1. AgAlSSe in Cc, (010) surface, film thickness 4.1 Å: GGA-PBEsol conduction band minimum below the vacuum level 3.60 eV
2. BiSb3Se3Te3 in Cm, (010) surface, 8.3 Å film: GGA-PBE valence band maximum below the vacuum level 4.94 eV
3. FeSb2 in Pnnm, (010) surface, film thickness 6.4 Å: SevenNet-l3i5 (machine-learned potential) surface formation energy 0.75 J/m²
4. Sb2Se3 in Pnma, isolated sheet, layer count 2: PBE+D3(BJ) cleavage energy 0.56 J/m²
5. CaCl2 in Fm-3m: PBE0@PBE calculated widest band gap in the vicinity of the Fermi level 7.219 eV, calculated electronic gap between occupied and empty levels 7.219 eV [experiment: CaCl2 (Pnnm): band gap 10.5 eV (single crystal, XPS and quantum yield)]
6. TiWCN in P3m1: GGA-PBEsol N(E) within ~0.4 eV of E_F 0.373 states/eV per atom, spin polarization near E_F -4.96 %, largest local magnetic moment (spin contribution) 0.414 μB
7. Cr in Im-3m, (001) surface, film thickness 9.8 Å: GGA-PBEsol (remark: doubtful) E_vac − E_F 3.77 eV [experiment: Cr (bcc, Im-3m): work function 4.6 eV]
8. Hf2Ti3CN4 in R-3m, point defect V_N^{0} (next to 6 Ti), 40-atom cell, chemical potentials of the pure elements: optB88-vdW (remark: doubtful: it includes the strain energy of another functional's geometry) formation energy E_f 3.16 eV